First-principles data

According to r2SCAN ΔSCF on r2SCAN+rVV10 geometries, a surface Ga atom (bonded to 3 N, and to F of the adsorbate; 0.1 Å above the adsorbate-free surface's top heavy atom; one of 2 alike) beside reacted SF6 (split into F3S (on N), F (on N) and 2 × F (on Ga)) on GaN(101̄0) (clean surface) (adsorption density 1.01 nm⁻²) (remark: its lab check passed, but had no case like this; its calibration, in a metal, may not carry over; other products may be lower) has a core-level Ga 2p3/2 binding energy (from the vacuum level of the adsorbate-free surface, calibrated to one measured line) of 1122.00 eV. At the r2SCAN ΔSCF on r2SCAN+rVV10 geometries level, a surface Ga atom (bonded to 3 O, and to O of the adsorbate; 0.2 Å below the adsorbate-free surface's top heavy atom) beside intact adsorbed hexafluoroacetylacetone (enol) on clean β-Ga₂O₃(010) slab (adsorption density 0.73 nm⁻²) (remark: its lab check passed, but had no case like this; the surface is metastable, as it has a lower form; its calibration, in a metal, may not carry over; at best metastable, as a reacted form is lower; a bond of the surface opens) shows a core-level Ga 2p3/2 binding energy (from the vacuum level of the adsorbate-free surface, calibrated to one measured line) of 1123.17 eV.